At the vdW-DF2 level, a (101) film of ScZrSe (scandium zirconium selenide) (about 10 Å thick (on the ordered crystal's own axes), with Y for the outermost Sc) shows a WF of 2.77 eV.
At the DFT (r2SCAN) level, a (010)-oriented surface of Sr₂NiGe₂ (strontium nickel germanide) in #12 (6.4 Å film) shows a WF of 3.27 eV.
At the r2SCAN+SOC level, a (100)-oriented surface of Sr-Zn-Ga-Sn compound SrZnGa₂Sn in #44 (8.9 Å film) shows a WF of 3.92 eV.
According to vdW-DF3-opt2, the (100) surface of TiRh2Sn in I4/mmm (8.2 Å film) has a WF of 4.52 eV.
According to DFT-PBEsol, a (11-20)-oriented surface of Co-Pd-Ni compound Co₂Pd₂Ni in #160 (6.5 Å film) has a WF of 4.65 eV.
At the DFT-PBEsol level, the (010) surface of TiNbMoCo in Imm2 (6.4 Å film) shows a WF of 4.40 eV.
At the SG4 level, the (010) surface of Pt2Cu13 in P-1 (10.7 Å film) shows a WF of 4.58 eV.
According to BEEF-vdW, the (10-10) surface of LuCuAl in P-62m (12.1 Å film) has a WF of 3.56 eV.
According to rev-vdW-DF2, Fe_Mo (site 2 of 2) in a sheet of Nb₂WMo₂S₁₀ (niobium tungsten molybdenum sulfide) (1 in 4) has a WF of 6.00 eV.
According to DFT (r2SCAN), a (101)-oriented surface of Au-Ag-Cu compound Au₃AgCu₂ in #123 (10.9 Å film) has a WF of 4.66 eV.
According to DFT (r2SCAN), the (001) surface of FeCoNi in Pnma (14.9 Å film) (remark: doubtful: the cells may differ in a second way, such as a distortion that only some of them made, so their differences needn't come from the stated change) has a WF of 4.05 eV.
According to hybrid DFT (HSE06), a (101) film of Ti4SiBi2 (about 9 Å thick (on the ordered crystal's own axes)) has a WF of 3.75 eV.